According to HSE, a Pb5SnTe6(010) slab (C2/m) (20.4 Å thick layer) (remark: doubtful: it includes the strain energy of another functional's geometry) has a surface energy γ of 0.30 J/m2.
At the GGA-PBEsol level, the (0001) surface of Hf6In2N (P-3m1) (20.4 Å film) shows a surface energy γ of 1.89 J/m2.
At the r²SCAN level, a Nb2AuC(11-20) slab (R3m) (9.4 Å thick layer) shows a surface energy γ of 2.28 J/m2.
At the LDA level, a KCl3(001) slab (P-1) (22.8 Å thick layer) (remark: doubtful: it includes the strain energy of another functional's geometry) shows a surface energy γ of 0.11 J/m2.